First-principles data

CuNbSe3 [R-3]
functional: r2SCAN
DOS near EF (about ±0.4 eV): 0.392 states/eV per atom

Ba2AgZn3Sb4 [P-4m2], Sn substituting for Sb (site 1 of 3), 25% Sn
functional: optB88-vdW
DOS near EF (about ±0.4 eV): 0.235 states/eV per atom